Computed values

Calculations on I1 Nb1 P1 (space group P-6m2) with r2SCAN yield a calculated electronic band gap of 0.00 eV.

Calculations on Cu1 O8 S2 Sb1 (space group Pm) ((001) in-plane biaxial strain of -2.4%) with PBEsol (remark: doubtful: the gap is so narrow that the bands may be crossed or inverted) yield a calculated electronic band gap of 0.08 eV.